{"formula": "Zr12ZnAl3", "sg": "P4/mmm", "xc": "r²SCAN", "real part of the dielectric function at 633 nm": -1.5, "dielectric loss factor ε″ at 633 nm wavelength": 21}
{"formula": "Y3Ir2AuZn3", "sg": "P-62m", "xc": "r²SCAN", "real part of the dielectric function at 633 nm": -6.2, "dielectric loss factor ε″ at 633 nm wavelength": 15}
{"formula": "Ba4SbP", "sg": "P4/mmm, no. 123", "xc": "r2SCAN+rVV10", "real part of the dielectric function at 633 nm": 6.4, "dielectric loss factor ε″ at 633 nm wavelength": 4.0}
{"formula": "TiHf6Sb2", "sg": "P-62m, no. 189", "xc": "r²SCAN", "real part of the dielectric function at 633 nm": 4.7, "dielectric loss factor ε″ at 633 nm wavelength": 27}
{"formula": "SrSn2Te4", "sg": "Cmcm", "xc": "r2SCAN+rVV10", "real part of the dielectric function at 633 nm": 10, "dielectric loss factor ε″ at 633 nm wavelength": 15}
{"formula": "3R-TiLiS2", "xc": "r²SCAN", "real part of the dielectric function at 633 nm": 6.2, "dielectric loss factor ε″ at 633 nm wavelength": 0.65}
{"formula": "Zn4NiMg5", "sg": "P4/mmm, no. 123", "xc": "r²SCAN", "real part of the dielectric function at 633 nm": -25, "dielectric loss factor ε″ at 633 nm wavelength": 17}
{"formula": "Mg3Cu2AgIn3", "sg": "P-62m", "xc": "r²SCAN", "real part of the dielectric function at 633 nm": -19, "dielectric loss factor ε″ at 633 nm wavelength": 27}
{"formula": "Zn5MgSc2", "sg": "Amm2, no. 38", "xc": "r²SCAN", "real part of the dielectric function at 633 nm": -6.4, "dielectric loss factor ε″ at 633 nm wavelength": 16}
{"formula": "Pd7Zr", "sg": "I4/mmm, no. 139", "xc": "r²SCAN", "real part of the dielectric function at 633 nm": -4.2, "dielectric loss factor ε″ at 633 nm wavelength": 33}
{"formula": "ZnAuMg4", "sg": "I422, no. 97", "xc": "r²SCAN", "real part of the dielectric function at 633 nm": -26, "dielectric loss factor ε″ at 633 nm wavelength": 13}
{"formula": "SnHgCu2Te2S2", "sg": "Fmm2, no. 42", "xc": "r2SCAN+rVV10", "real part of the dielectric function at 633 nm": 9.3, "dielectric loss factor ε″ at 633 nm wavelength": 6.0}